First-principles data

With PBE0, we obtain for Si-site Bi (Bi_Si) in Ge3Si3N8 (R3, rhombohedral) (1/6 substitution) a computed widest gap near the Fermi level of 1.522 eV and a computed gap between filled and empty levels of 0.000 eV.
With PBE, we obtain for S-site P (P_S) (next to 3 Sn) in ZrSn3S8 (R-3m, rhombohedral) (1/16 substitution) a computed widest gap near the Fermi level of 0.380 eV and a computed gap between filled and empty levels of 0.054 eV.
Calculations on As-site Si (Si_As) in gallium monoarsenide (25% Si doping) with revTPSS yield a computed widest gap near the Fermi level of 0.784 eV and a computed gap between filled and empty levels of 0.000 eV. In experiments on undoped GaAs (F-43m), the band gap is 1.42 eV (300 K, bulk).
Calculations on a two-dimensional (2D) nanosheet of tungsten(IV) sulfide with HSE06 yield a computed widest gap near the Fermi level of 2.559 eV and a computed gap between filled and empty levels of 2.559 eV.